## orthorhombic HfNb2 [Cmcm, orthorhombic], at the lattice parameters of TiNb2
r²SCAN results
mean nearest-neighbour distance: 2.665 Å
average Hf-site bond length (14 nearest neighbors): 3.050 Å

## hexagonal W2V3C5 [P-6m2, hexagonal]
PBEsol results
basal-plane resistivity due to electron-phonon scattering at 300 K: 42.07 uOhm cm
c-axis ρe-ph at 300 K: 154.5 uOhm cm
λe-ph: 0.880
electron mean free path λ (300 K): 2.164 nm

## trigonal HfSnS4 [P3m1, trigonal], uniaxially strained by +4.5% along [1-100], zero transverse strain
SCAN0 results
calculated minimum direct band gap: 3.612 eV

## rhombohedral Sn4TeSeS6 [R3m, rhombohedral]
r2SCAN+SOC results
volume per atom: 25.5 Å³/atom

## trigonal CaVZnF6 [P312, trigonal]
PBEsol results
E_f: -2.86 eV per atom

## trigonal NiO [P3m1, trigonal]
PBEsol+SOC results
net magnetization: 0.89 Bohr magnetons per atom

## tetragonal KAuC2 [P4/mmm, tetragonal]
HSE06 results
E_f: 0.15 eV per atom

## Rb3PSe4 [I-43m]
r²SCAN results
volume per atom: 35.0 Å³/atom

## orthorhombic NbNi2 [Immm, orthorhombic]
vdW-DF-C09 results
volume per atom: 12.7 Å³/atom

## tetragonal CdAgCu [I4mm, tetragonal]
SOGGA results
remark: doubtful
avg. Fermi velocity vF: 12.45 10⁵ m/s

## MgHg2WN4 [I-42m]
PET-MAD-S 1.6 (machine-learned potential) results
compression modulus: 108 GPa

## Zr4Ta3TiGe4 [I-42m]
PBEsol results
single-crystal elastic constant C33: 323.7 GPa
single-crystal elastic constant C44: 87.90 GPa
Poisson's ratio νH in the Hill approximation: 0.305
polycrystalline longitudinal elastic wave velocity vl: 5.143 km/s
polycrystalline transverse sound velocity: 2.725 km/s
Debye temperature ΘD from the average sound velocity: 345.7 K